DFT results

When tetragonal TaWNi14 (P4/mmm, No. 123) is calculated with r²SCAN, the states at Fermi level with spin-orbit coupling is 0.79 per eV per atom and the cohesive energy with spin-orbit coupling is 5.01 eV/atom.